crystal	symmetry	system	theory	result
NaGdSe2	R-3m	-0.8% biaxial strain in the (0001) plane	PBEsol0	lowest Γ-point phonon frequency excluding acoustic modes (imaginary reported as negative) 112.3 cm⁻¹
Ga<sub>5</sub>N<sub>2</sub>As<sub>3</sub>	R3m	-	MACE-MPA-0 (machine-learned potential)	lowest Γ-point phonon frequency excluding acoustic modes (imaginary reported as negative) 42.83 cm⁻¹
Li<sub>2</sub>ZrF<sub>6</sub>	P-31m	-	r²SCAN+D3(BJ)-ATM	lowest Γ-point phonon frequency excluding acoustic modes (imaginary reported as negative) 163.9 cm⁻¹; orientationally averaged electronic relative permittivity ε<sub>r</sub>,∞ 2.275; isotropically averaged refractive index n(λ → ∞) 1.508; signed birefringence (n<sub>ε</sub> − n<sub>ω</sub>) 0.008
Ag<sub>4</sub>TiTe<sub>3</sub>S	Cm	-	r2SCAN	lowest Γ-point phonon frequency excluding acoustic modes (imaginary reported as negative) 28.39 cm⁻¹